First-principles data

| Crystal | Method | Free energy of segregation to grain boundaries [eV] | Segregation energy at the deepest site [eV] | Volume added per dissolved atom [Å³] |
|---|---|---|---|---|
| Pd in Ag at 800 K | r²SCAN | -0.033 | -0.025 | -3.04 |
| solid solution of silver in aluminum at a temperature of 750 K | r²SCAN | -0.218 | -0.273 | 1.89 |
| solid solution of silver in copper at a temperature of 850 K | r²SCAN | -0.347 | -0.613 | 6.21 |
| solid solution of germanium in silver at a temperature of 550 K | r²SCAN | -0.235 | -0.431 | 0.09 |
| solid solution of calcium in aluminum at a temperature of 900 K | r²SCAN | -1.01 | -1.44 | 17.4 |
| solid solution of germanium in aluminum at a temperature of 850 K | r²SCAN | -0.375 | -0.427 | 1.99 |
| solid solution of gold in nickel at a temperature of 600 K | r²SCAN | -0.598 | -0.970 | 7.64 |
| solid solution of tin in copper at a temperature of 800 K | r²SCAN | -0.583 | -1.01 | 10.6 |
| solid solution of technetium in copper at a temperature of 600 K | r²SCAN | -0.296 | -0.410 | 4.33 |
| solid solution of indium in aluminum at a temperature of 550 K | r²SCAN | -0.486 | -0.772 | 9.99 |
| Br in Ag at 650 K | r²SCAN | -0.498 | -0.695 | 10.7 |
| solid solution of gallium in copper at a temperature of 850 K | r²SCAN | -0.231 | -0.296 | 2.93 |
| solid solution of lanthanum in copper at a temperature of 600 K | r²SCAN | -1.91 | -2.42 | 22.4 |
| solid solution of magnesium in copper at a temperature of 750 K | r²SCAN | -0.446 | -0.618 | 5.38 |
| solid solution of iridium in copper at a temperature of 600 K | r²SCAN | -0.123 | -0.261 | 3.79 |
| solid solution of molybdenum in nickel at a temperature of 600 K | r²SCAN | -0.243 | -0.337 | 5.11 |